{"formula": "Y2Pt8P", "sg": "Cm", "case": "neutral Y-on-Pt antisite (site 2 of 5), 33-atom host supercell, chemical potentials taken from the elemental phases", "xc": "r²SCAN", "E_f [eV]": 0.95}
{"formula": "Zr2PtNiGe4", "sg": "Pm", "xc": "GGA-PBEsol", "a-axis lattice constant [Å]": 5.629, "b [Å]": 3.791, "lattice constant c [Å]": 6.375}
{"formula": "HfVMo14", "sg": "Cmmm", "case": "neutral Mo vacancy (site 6 of 6), 32-atom host supercell, chemical potentials taken from the elemental phases", "xc": "GGA-PBEsol", "E_f [eV]": 3.20}
{"formula": "Y8P4Se3", "sg": "C2/m", "case": "neutral P vacancy (site 2 of 3), 30-atom cell, from the pure elements", "xc": "r²SCAN", "E_f [eV]": 4.40}